Computed values

1. La2ScPd4Sb3 (space group P-4m2), Ag substituting for Pd (site 2 of 3), 25% Ag: MGGAC DOS within ~0.4 eV of EF 0.434 states/eV per atom
2. SrIrZn2 (10-10) surface (space group P63/mmc), t_film = 11.2 Å: GGA-PBEsol surface energy σ 1.11 J/m^2
3. Co2FeAl (space group Fm-3m), Zn substituting for Al, 1 in 8: HSE maximum spin magnetic moment on a single atom 3.198 μ_B
4. Ba5Mg4Ga, (110) surface slab, t_film ≈ 9 Å, surface ∥ parent {110}_cubic, outermost Ga → Al: HSEsol work function 2.60 eV